Simulation summary

[r²SCAN+rVV10] F-43m InAs(110) on P42/mnm MnO2(110): work of separation = 1.52 J/m², shortest distance across = 2.12 Å, interface dipole = -1.91 eV
[r²SCAN] orthorhombic HfN2Pa2Si (space group Pmmn): density = 12.31 g/cm³, energy above competing phases = 38 meV/atom, cohesive energy = 7.00 eV/atom, states at Fermi level = 0.48 per eV per atom
[r²SCAN+rVV10] Pm-3m BaSnO3(100) on P4/nmm ThOTe(001): work of separation = 0.503 J/m², shortest distance across = 3.13 Å, interface dipole = 1.03 eV
[r²SCAN+rVV10 with HSE06 band edges] YOF (0001) [R-3m]/LiF (100) [Fm-3m] heterointerface: valence offset (film less substrate) = 2.58 eV, conduction offset (film less substrate) = -2.61 eV
[r²SCAN+rVV10] Pnnm PtO2(010) on Fm-3m KF(100): work of separation = 0.233 J/m², shortest distance across = 2.76 Å, interface dipole = 0.873 eV
[r²SCAN] hexagonal B2OSc2 (space group P63/mmc): density = 4.07 g/cm³, energy above competing phases = 18 meV/atom, cohesive energy = 6.51 eV/atom, states at Fermi level = 0.28 per eV per atom
[r²SCAN+rVV10] Fm-3m Pt(110) on I-42m Ag2BaGeS4(100): shortest distance across = 2.27 Å, interface dipole = 0.320 eV
[r²SCAN+rVV10 with HSE06 band edges] ZrB2 (11-20) [P6/mmm]/GaP (100) [F-43m] interface, lattice match 2 (remark: this method failed a lab check: a barrier's change between two metals on one substrate): electron barrier = 1.33 eV, hole barrier = 0.884 eV